{"formula": "La2AgSi", "sg": "P21/m, no. 11", "xc": "DFT (r2SCAN)", "states at the Fermi level per eV per atom of its element (La 5d)": 0.83, "states at the Fermi level per eV per atom of its element (La 4f)": 0.074, "states at the Fermi level per eV per atom of its element (Ag 4d)": 0.038, "states at the Fermi level per eV per atom of its element (Si 3p)": 0.25}
{"formula": "YRh4GaSn2", "sg": "R-3m, no. 166", "xc": "DFT (r2SCAN)", "states at the Fermi level per eV per atom of its element (Y 4d)": 0.41, "states at the Fermi level per eV per atom of its element (Rh 4d)": 0.60, "states at the Fermi level per eV per atom of its element (Ga 4s)": 0.048, "states at the Fermi level per eV per atom of its element (Ga 4p)": 0.090, "states at the Fermi level per eV per atom of its element (Sn 5s)": 0.030, "states at the Fermi level per eV per atom of its element (Sn 5p)": 0.34}
{"formula": "ZrCo6Sn6", "sg": "P6/mmm, no. 191", "xc": "DFT (r2SCAN)", "states at the Fermi level per eV per atom of its element (Zr 4d)": 0.35, "states at the Fermi level per eV per atom of its element (Co 3d)": 0.56, "states at the Fermi level per eV per atom of its element (Sn 5s)": 0.010, "states at the Fermi level per eV per atom of its element (Sn 5p)": 0.072}
{"formula": "Mg8Au", "sg": "I4/mmm, no. 139", "xc": "DFT (r2SCAN)", "states at the Fermi level per eV per atom of its element (Au 5d)": 0.052}
{"formula": "ordered Ta0.5Nb2.5Ru", "sg": "I4/mmm, no. 139", "xc": "DFT (r2SCAN)", "states at the Fermi level per eV per atom of its element (Ta 5d)": 0.49, "states at the Fermi level per eV per atom of its element (Nb 4d)": 0.39, "states at the Fermi level per eV per atom of its element (Ru 4d)": 0.35}
{"formula": "CaAlAs", "sg": "Cmcm", "xc": "DFT (r2SCAN)", "states at the Fermi level per eV per atom of its element (Ca 3d)": 0.041, "states at the Fermi level per eV per atom of its element (Al 3p)": 0.059, "states at the Fermi level per eV per atom of its element (As 4s)": 0.004, "states at the Fermi level per eV per atom of its element (As 4p)": 0.020}
{"formula": "Ag7Se", "sg": "Fm-3m, no. 225", "xc": "DFT (r2SCAN)", "states at the Fermi level per eV per atom of its element (Ag 4d)": 0.033, "states at the Fermi level per eV per atom of its element (Se 4p)": 0.50}
{"formula": "Fe2Ge3", "sg": "R-3c, no. 167", "xc": "DFT (r2SCAN)", "states at the Fermi level per eV per atom of its element (Fe 3d)": 1.44, "states at the Fermi level per eV per atom of its element (Ge 4s)": 0.017, "states at the Fermi level per eV per atom of its element (Ge 4p)": 0.15}
{"formula": "Hf3Fe8Zn", "sg": "R3m, no. 160", "xc": "DFT (r2SCAN)", "states at the Fermi level per eV per atom of its element (Hf 5d)": 0.68, "states at the Fermi level per eV per atom of its element (Fe 3d)": 0.67, "states at the Fermi level per eV per atom of its element (Zn 3d)": 0.035}
{"formula": "NdAl2Ge2", "sg": "P-3m1, no. 164", "xc": "DFT (r2SCAN)", "states at the Fermi level per eV per atom of its element (Nd 5d)": 0.75, "states at the Fermi level per eV per atom of its element (Al 3p)": 0.12, "states at the Fermi level per eV per atom of its element (Ge 4s)": 0.035, "states at the Fermi level per eV per atom of its element (Ge 4p)": 0.12}
{"formula": "Ca3Cu2Sn3", "sg": "C2/m, no. 12", "xc": "DFT (r2SCAN)", "states at the Fermi level per eV per atom of its element (Ca 3d)": 0.28, "states at the Fermi level per eV per atom of its element (Cu 3d)": 0.067, "states at the Fermi level per eV per atom of its element (Sn 5s)": 0.027, "states at the Fermi level per eV per atom of its element (Sn 5p)": 0.35}
{"formula": "TaNiIrGa", "sg": "I-4m2, no. 119", "xc": "DFT (r2SCAN)", "states at the Fermi level per eV per atom of its element (Ta 5d)": 0.099, "states at the Fermi level per eV per atom of its element (Ni 3d)": 0.13, "states at the Fermi level per eV per atom of its element (Ir 5d)": 0.088, "states at the Fermi level per eV per atom of its element (Ga 4s)": 0.001, "states at the Fermi level per eV per atom of its element (Ga 4p)": 0.068}
{"formula": "TiCo4Si2", "sg": "P42/mnm, no. 136", "xc": "DFT (r2SCAN)", "states at the Fermi level per eV per atom of its element (Ti 3d)": 1.14, "states at the Fermi level per eV per atom of its element (Co 3d)": 0.81, "states at the Fermi level per eV per atom of its element (Si 3p)": 0.18}
{"formula": "C15 SrRh2", "xc": "DFT (r2SCAN)", "states at the Fermi level per eV per atom of its element (Sr 4d)": 0.14, "states at the Fermi level per eV per atom of its element (Rh 4d)": 1.03}
{"formula": "Ba8RhAu2Sn", "sg": "P2/m, no. 10", "xc": "DFT (r2SCAN)", "states at the Fermi level per eV per atom of its element (Ba 5d)": 0.76, "states at the Fermi level per eV per atom of its element (Rh 4d)": 0.11, "states at the Fermi level per eV per atom of its element (Au 5d)": 0.016, "states at the Fermi level per eV per atom of its element (Sn 5s)": 0.062, "states at the Fermi level per eV per atom of its element (Sn 5p)": 0.97}
{"formula": "TiNb2Te4Se2", "sg": "R3m", "xc": "r2SCAN+rVV10", "states at the Fermi level per eV per atom of its element (Ti 3d)": 1.81, "states at the Fermi level per eV per atom of its element (Nb 4d)": 0.55, "states at the Fermi level per eV per atom of its element (Te 5s)": 0.006, "states at the Fermi level per eV per atom of its element (Te 5p)": 0.14, "states at the Fermi level per eV per atom of its element (Se 4p)": 0.15}
{"formula": "CaCu3MnRu3O12", "sg": "R-3, no. 148", "xc": "r2SCAN+U", "states at the Fermi level per eV per atom of its element (Ca 3d)": 0.037, "states at the Fermi level per eV per atom of its element (Cu 3d)": 0.041, "states at the Fermi level per eV per atom of its element (Mn 3d)": 0.46, "states at the Fermi level per eV per atom of its element (Ru 4d)": 1.16, "states at the Fermi level per eV per atom of its element (O 2p)": 0.18}
{"formula": "Nb3Se5", "sg": "P1, no. 1", "xc": "DFT (r2SCAN)", "states at the Fermi level per eV per atom of its element (Nb 4d)": 0.14, "states at the Fermi level per eV per atom of its element (Se 4p)": 0.024}
{"formula": "Ga8As7N", "sg": "F-43m", "xc": "DFT (r2SCAN)", "states at the Fermi level per eV per atom of its element (Ga 4s)": 0.009, "states at the Fermi level per eV per atom of its element (Ga 4p)": 0.020, "states at the Fermi level per eV per atom of its element (As 4s)": 0.001, "states at the Fermi level per eV per atom of its element (As 4p)": 0.091, "states at the Fermi level per eV per atom of its element (N 2p)": 0.043}
{"formula": "Zr2PtAl2", "sg": "P4/mbm, no. 127", "xc": "DFT (r2SCAN)", "states at the Fermi level per eV per atom of its element (Zr 4d)": 0.48, "states at the Fermi level per eV per atom of its element (Pt 5d)": 0.081, "states at the Fermi level per eV per atom of its element (Al 3p)": 0.21}
{"formula": "TiTaW6", "sg": "P4/mmm, no. 123", "xc": "DFT (r2SCAN)", "states at the Fermi level per eV per atom of its element (Ti 3d)": 0.64, "states at the Fermi level per eV per atom of its element (Ta 5d)": 0.37, "states at the Fermi level per eV per atom of its element (W 5d)": 0.40}
{"formula": "LaNiRhGaAs", "sg": "P4/nmm, no. 129", "xc": "DFT (r2SCAN)", "states at the Fermi level per eV per atom of its element (As 4s)": 0.034, "states at the Fermi level per eV per atom of its element (As 4p)": 0.52}
{"formula": "Zr3Pd4Zn4", "sg": "Immm", "xc": "DFT (r2SCAN)", "states at the Fermi level per eV per atom of its element (Zr 4d)": 1.33, "states at the Fermi level per eV per atom of its element (Pd 4d)": 0.27, "states at the Fermi level per eV per atom of its element (Zn 3d)": 0.010}
{"formula": "Ta4Nb4Rh", "sg": "I4/mmm, no. 139", "xc": "DFT (r2SCAN)", "states at the Fermi level per eV per atom of its element (Ta 5d)": 0.69, "states at the Fermi level per eV per atom of its element (Nb 4d)": 0.85, "states at the Fermi level per eV per atom of its element (Rh 4d)": 0.27}
{"formula": "Zr5NbN6", "sg": "C2/m, no. 12", "xc": "DFT (r2SCAN)", "states at the Fermi level per eV per atom of its element (Zr 4d)": 0.47, "states at the Fermi level per eV per atom of its element (Nb 4d)": 0.74, "states at the Fermi level per eV per atom of its element (N 2p)": 0.11}
{"formula": "SrPt2Zn2", "sg": "I4/mmm, no. 139", "xc": "DFT (r2SCAN)", "states at the Fermi level per eV per atom of its element (Sr 4d)": 0.54, "states at the Fermi level per eV per atom of its element (Pt 5d)": 0.13, "states at the Fermi level per eV per atom of its element (Zn 3d)": 0.009}
{"formula": "La2Rh2Ga", "sg": "C2/c, no. 15", "xc": "DFT (r2SCAN)", "states at the Fermi level per eV per atom of its element (La 5d)": 0.48, "states at the Fermi level per eV per atom of its element (La 4f)": 0.054, "states at the Fermi level per eV per atom of its element (Rh 4d)": 0.27, "states at the Fermi level per eV per atom of its element (Ga 4s)": 0.030, "states at the Fermi level per eV per atom of its element (Ga 4p)": 0.37}
{"formula": "CaCuMnSe3", "sg": "P21/m, no. 11", "xc": "DFT (r2SCAN)", "states at the Fermi level per eV per atom of its element (Ca 3d)": 0.15, "states at the Fermi level per eV per atom of its element (Cu 3d)": 0.39, "states at the Fermi level per eV per atom of its element (Mn 3d)": 0.48, "states at the Fermi level per eV per atom of its element (Se 4p)": 0.62}
{"formula": "Ta3MoSe2S6", "sg": "Imm2", "xc": "r2SCAN+rVV10", "states at the Fermi level per eV per atom of its element (Ta 5d)": 0.58, "states at the Fermi level per eV per atom of its element (Mo 4d)": 0.85, "states at the Fermi level per eV per atom of its element (Se 4p)": 0.12, "states at the Fermi level per eV per atom of its element (S 3p)": 0.075}
{"formula": "Sc5ZrRh6", "sg": "Cmmm, no. 65", "xc": "DFT (r2SCAN)", "states at the Fermi level per eV per atom of its element (Sc 3d)": 0.35, "states at the Fermi level per eV per atom of its element (Zr 4d)": 0.53, "states at the Fermi level per eV per atom of its element (Rh 4d)": 0.44}
{"formula": "MnCu2Zn6", "sg": "C2/m, no. 12", "xc": "DFT (r2SCAN)", "states at the Fermi level per eV per atom of its element (Mn 3d)": 0.75, "states at the Fermi level per eV per atom of its element (Cu 3d)": 0.087, "states at the Fermi level per eV per atom of its element (Zn 3d)": 0.008}
{"formula": "Ca2PdSb2", "sg": "C2/m", "xc": "r2SCAN+rVV10", "states at the Fermi level per eV per atom of its element (Ca 3d)": 0.34, "states at the Fermi level per eV per atom of its element (Pd 4d)": 0.27, "states at the Fermi level per eV per atom of its element (Sb 5s)": 0.040, "states at the Fermi level per eV per atom of its element (Sb 5p)": 0.65}